Calculated properties

At the rev-vdW-DF2//r2SCAN+rVV10 level, the reaction Ta-O-H* + TiCl4 → Ta-O-TiCl3* + HCl (next cycle's ligand exchange; following O-H* + TaCl5 → O-TaCl4* + HCl and then O-TaCl4* + H2O → O-TaCl3(OH)* + HCl and then O-TaCl3(OH)* + H2O → O-TaCl2(OH)2* + HCl and then O-TaCl2(OH)2* + H2O → O-TaCl(OH)3* + HCl and then O-TaCl(OH)3* + H2O → O-Ta(OH)4* + HCl; the grafted Ta is bonded to one O and one OH of the surface) on α-cristobalite SiO2(101) with 4.9 single silanols per nm² (1.63 nm² cell) (remark: not checked against measurements) shows an adsorption energy before reaction (negative if bound) of -1.17 eV, a reaction energy (from the separated reactants to the separated products) of -0.59 eV, a reaction energy (from the separated reactants to the adsorbed products, before desorption) of -0.59 eV and a desorption energy of the gaseous product of 0.00 eV.